Computed values

DFT-HSE06 gives RaNiOsO6 (space group P312, #149) a calculated direct gap Eg^dir of 1.38 eV and a calculated Eg^SOC of 1.33 eV.